Within RPBE, indium diffusion along the CSL heterointerface of Ir(111) and O-terminated low-quartz SiO2(0001) (13:4 surface unit cells, twist angle 13.9°, in-plane strain in SiO2 of -0.4% and -0.4%) (remark: the same calculation in r2SCAN missed its lab check; an idealized interface) is found to have an energy of the substitutional In above the most stable state of In there of 0.01 eV and an energy of the pair of substitutional In and a vacancy on Ir sites above the most stable state of In there of 0.00 eV.
Within PBEsol, In diffusing along the Ir(111)/TiN(111) CSL interface (Ti termination) (16:13 surface unit cells, twist angle 13.9°, in-plane strain in TiN of 0.8% and 0.8%) (remark: the same calculation in r2SCAN missed its lab check; an idealized interface) is found to have an energy of the substitutional In above the most stable state of In there of 0.00 eV.
Within PBEsol, In diffusion within the Σ5 symmetric tilt grain boundary with (210) boundary plane and [001] tilt axis in fcc Rh (remark: the same calculation in r2SCAN missed its lab check) is found to have an energy of the substitutional In above the most stable state of In there of 0.00 eV, an energy of the pair of substitutional In and a vacancy on Rh sites above the most stable state of In there of 0.45 eV and an energy of the In interstitial or interstitialcy above the most stable state of In there of 1.20 eV.